Simulation summary

## diamond cubic Si (Fd-3m), vacancy of Si next to interstitial O, net spin 0 μB at charge 0 and 1 μB at charge -1
r2SCAN meta-GGA results
remark: such barriers missed their lab check, and real ones can be far lower
Marcus activation energy for electron capture by the defect in charge state 0: 0.00 eV
hole capture barrier from Marcus theory (initial charge state -1): 0.60 eV

## HfCp2Me2 adsorbed on amorphous SiO2 with 4.1 F per nm², adsorbed as the whole molecule, 0.69 per square nanometre
RPBE-D3//r2SCAN+rVV10 results
remark: not checked against measurements; one small patch, and a learned potential made the glass; the surface is metastable, as it has a lower form
ΔE_ads (negative means binding): -0.65 eV

## amorphous InGaO_x (In/Ga = 1/2), In atom (neighbours O at 2.07, 2.11, 2.12 and 2.35 Å; nearest metal Ga at 3.20 Å; 2.1 Å from the defect) at an O vacancy (charge +1; the missing O was bonded to 2 In and 1 Ga; nearest metals Ga at 1.9 Å, In at 2.1 Å, In at 2.7 Å, Ga at 3.5 Å and Ga at 3.5 Å)
HSE06 on r2SCAN geometries results
remark: not checked against measurements; a learned potential made the glass; this method's Ga and In couplings were 30 to 70% too small in two measured radicals; the isotropic part lacks core polarization; this form is never the stable one in HSE06
isotropic ¹¹⁵In HFCC: 1545 MHz
principal value of A(¹¹⁵In) with the smallest magnitude: 1480 MHz
principal value of A(¹¹⁵In) with the second-largest magnitude: 1483 MHz
¹¹⁵In HFCC (largest-magnitude principal component): 1672 MHz

## gas-phase ion-pair formation e⁻ + MgCl(NMe2) → MgCl⁺ + NMe2⁻ + e⁻
r2SCAN-D4//ωB97X-D3(BJ) results
remark: not checked against measurements
thermodynamic threshold (T = 0 K): 9.93 eV

## bare α-Al2O3(0001), ordered monolayer of the phosphonic acid C8H19O3P (R-PO(OH)2 → RPO3H* + H*, R = octyl, H* on a surface anion)
BEEF-vdW on rev-vdW-DF2 geometries results
remark: this kind of calculation missed its lab check; at one density or more, protons moved, so the layer isn't quite the equation's product; at one density or more, includes a rearrangement of the surface
packing density with the lowest energy per molecule among 2.56, 3.41 and 5.11: 2.56 molecules/nm²

## IrAl (Pm-3m), free-standing 0.64 nm thick (110) film, thickness 3 ML, temperature 300 K, current direction [001], resolved by atomic-sphere weights
r2SCAN meta-GGA results
layer-resolved ballistic conductance fraction (layer 1 from the top, mixed Al–Ir plane): 36.3 %
layer-resolved ballistic conductance fraction (layer 2 from the top, mixed Al–Ir plane): 27.4 %

## an interstitial N2 molecule in amorphous In-Ga-Zn oxide (In:Ga:Zn = 3:1:2), at a site beside a void where it rests at charge 0 as an N2 molecule, with N bonded to Zn at 2.18 Å, and N bonded to Zn at 2.28 Å, Fermi level at the conduction band minimum, against N2 gas
r2SCAN meta-GGA results
remark: a learned potential made the glass; not checked against measurements; without dispersion; one site in one model
formation energy in charge state 0: 1.13 eV

## gas-phase reaction Be(OEt)2 → Be(OH)(OEt) + C2H4
PBE0-D3(BJ) results
remark: not checked against measurements
Δ‡H at 298 K (one step): 266.0 kJ mol⁻¹
ΔS^‡ for one step at 298 K, 1 bar: 3 J/(mol K)